{"compound": "InGa2AlO6", "space_group": "Cm", "method": "PBE+D3(BJ)", "remark": "doubtful: it includes the strain energy of another functional's geometry", "energy of mixing from Ga3AlO6 and In3AlO6 in the Cm structure [meV/atom]": -6.647}